| Compound | Case | Method | Remark | Average ICOHP of the F-Al bonds for added F coordinated to 1 Al [eV] | Average F–Al ICOBI of added F atoms coordinated to 1 Al |
|---|---|---|---|---|---|
| hydroxylated α-Al2O3(1-102), with 4.1 terminal OH and 4.1 bridging OH per nm², after adsorbing 4.9 HF per nm² | cell area 1.22 nm² | r2SCAN+rVV10 | from a provisional projection; the starting surface has a lower form | -6.64 | 0.48 |